Sr2ZrTiO6 in Amm2, pressurized to 6 GPa by GGA-PBEsol -> calculated smallest direct gap 2.788 eV
PbSiCSn in R3m, at the lattice parameters of GeSiCSn by rev-vdW-DF2 -> density of states within about 0.2 eV of the Fermi level 0.327 states/eV per atom
AuLi2AsSe4 in P-42m by GGA-PBEsol -> volume 23.8 Å³/atom
Ti2RuAl in P4/mmm by GGA-PBEsol -> density of states within about 0.2 eV of the Fermi level 0.919 states/eV per atom, mean Fermi velocity 2.665 10⁵ m/s
zinc-blende aluminum monophosphide in F-43m by r²SCAN -> static dielectric constant 9.5 [lab value: static permittivity = 9.8 (300 K)]
alpha-lithium metagallate, uniaxial strain ε = -1.2% along [11-20] by GGA-PBEsol (remark: doubtful) -> hole mass (harmonic mean over directions) 1.234 m_e
ordered In0.5Ga0.5P in P3m1 by DFT-LDA -> calculated band gap 0.34 eV [lab value: In0.5Ga0.5P (alloy, F-43m): band gap = 1.98 eV]
SrCd2As2 in P-3m1, uniaxial strain ε = +3% along [1-100] by optB88-vdW -> volume 26.7 Å³/atom
LaScAl2O6 in Imm2, +4.5% (010) biaxial strain by HSE -> calculated smallest direct gap 5.262 eV
Pb2FeTaO6 in P4/mmm, +2.4% biaxial strain in the (001) plane by GGA-PBEsol (remark: not the ground state) -> magnetic moment 0.34 μB/atom
TiAl (titanium monoaluminide) in P-6m2 by GGA-PBE -> density of states within about 0.2 eV of the Fermi level 1.285 states/eV per atom, mean Fermi velocity 2.894 10⁵ m/s, shear modulus (Hill average) 36.05 GPa, Young's modulus (Hill average) 97.12 GPa, elastic constant C11 129.2 GPa, elastic constant C12 103.9 GPa [lab value: TiAl (P4/mmm): shear modulus = 66 GPa, Young's modulus = 176 GPa (polycrystal, 298 K, stoichiometric binary)]
ordered NiGe0.5Si0.5 in P2_1, +2.4% biaxial strain in (001), no Poisson relaxation by DFT-LDA -> density of states within about 0.2 eV of the Fermi level 0.395 states/eV per atom
Ga5P2As2Sb in Imm2 by PET-MAD-S 1.6 (machine-learned potential) (remark: without LO-TO splitting) -> highest zone-center phonon 354 cm-1
InGaAlAs3 in Pmn2_1 by PET-OMAD-S (machine-learned potential) -> volume 24.5 Å³/atom
Cu6STe5 in Pmm2, +1.5% biaxial strain in the (001) plane by PBE+D3(BJ) -> longest distance from Cu to its first shell of neighbours 2.692 Å, strain normal to the (001) plane -2.367 %
KLaHf2O6 in Pmm2 by SevenNet-l3i5 (machine-learned potential) -> shear modulus (Hill average) 75.84 GPa, Young's modulus (Hill average) 193.9 GPa, Poisson's ratio (Hill average) 0.279, longitudinal speed of sound in a polycrystal 5.776 km/s, transverse speed of sound in a polycrystal 3.200 km/s, elastic Debye temperature 438.8 K
SrCa2F6 in P-3m1 by GGA-PBEsol -> elastic constant C13 59.62 GPa, elastic constant C33 126.0 GPa, elastic constant C44 45.34 GPa, Poisson's ratio (Hill average) 0.299, longitudinal speed of sound in a polycrystal 5.973 km/s, transverse speed of sound in a polycrystal 3.200 km/s
TeMoO6 in P4/mbm by DFT-LDA (remark: doubtful) -> electron effective mass 0.18 m_e
RuCoPtSi6 in I4mm by GGA-PBE -> density of states within about 0.2 eV of the Fermi level 0.399 states/eV per atom
Cd7S5Se2 in R3m, +2% uniaxial strain along [1-100], other dimensions held by GGA-PBEsol -> hole mass (harmonic mean over directions) 0.270 m_e, energy relative to the unstrained cell 2.272 meV/atom, uniaxial stress, positive in tension 1.696 GPa
ordered InP0.6As0.4 in R3m, uniaxial strain ε = +0.5% along [0001] by SevenNet-0 (machine-learned potential) -> volume 27.7 Å³/atom
ordered Ga0.5Al0.5N in R3m, ordered, space group R3m, 38% unlike pairs by r²SCAN -> lattice constant a 3.135 Å, lattice constant c 61.45 Å, density 4.750 g/cm³, mean distance to the nearest neighbour 1.905 Å
Li2TiMoO6 in R3 by PET-OMAD-S+D3(BJ) (machine-learned potential) -> bulk modulus 123 GPa
Ti3PtSi4 in Pm, -1.5% uniaxial strain along [001] by GGA-PBEsol -> density of states within about 0.2 eV of the Fermi level 0.646 states/eV per atom, energy relative to the unstrained cell 1.164 meV/atom, uniaxial stress, positive in tension -1.401 GPa